DFT results

compound	space group	theory	result
InAl₂BN₄	P4̄2m	DFT-PBEsol	hole mass (harmonic mean over directions) 0.519 m_e; shear modulus (Hill average) 117.5 GPa; Young's modulus (Hill average) 297.0 GPa; elastic constant C11 318.2 GPa; elastic constant C12 162.8 GPa
potassium oxide KO	P6₃/mmc	DFT-PBEsol	calculated band gap 2.22 eV